First-principles data

Formula; Symmetry; Functional; Result
K2Cu2Te5; Cmcm; r²SCAN+rVV10; ΔEf -0.51 eV per atom
(0001) Y2Hf4W9Re3 surface; P-3m1; DFT (PBE); specific surface energy 2.24 J/m²